First-principles data

KPbSnBr₆ [P3̄1c, #163] by r2SCAN+rVV10 => volume 36.4 Å³/atom
Y₁₀Sb₃Se₇ [C2/m, #12] by r2SCAN+rVV10 => plasma frequency 4.38 eV, rms Fermi velocity 6.58 ×10⁵ m/s, resistivity times mean free path 18.0 ×10⁻¹⁶ Ω m², lowest plasma frequency 4.01 eV, highest plasma frequency 4.61 eV, resistivity times mean free path along best axis 16.4 ×10⁻¹⁶ Ω m²
Sr₂InGeSe₅ [Cmc2₁, #36] by r2SCAN+rVV10 => mean Bader basin volume (Sr) 19.4 Å³, mean Bader basin volume (In) 18.2 Å³, mean Bader basin volume (Ge) 16.5 Å³, mean Bader basin volume (Se) 32.9 Å³
NaTlNiCl6 [P-31c] by r2SCAN+U+rVV10 => electron effective mass 1.40 m_e